Computed values

monoclinic HfO2 [P21/c], N on O's site next to N on O's site, charge -1, spin 1/2, on the O site with 4 Hf at a mean 2.20 Å and the O site with 4 Hf at a mean 2.20 Å, about Ci symmetry, nucleus: Hf with 5 O at 2.05 to 2.26 Å and 2 N at 2.11 to 2.25 Å, 2.11 Å from the atom with the most spin, mean of 2 alike | HSE06 (remark: this charge is never the stable one; the isotropic part lacks core polarization) | principal ¹⁷⁷Hf hyperfine value (smallest in size): -19.2 MHz | principal ¹⁷⁷Hf hyperfine value (middle in size): -26.7 MHz | principal ¹⁷⁷Hf hyperfine value (largest in size): -27.8 MHz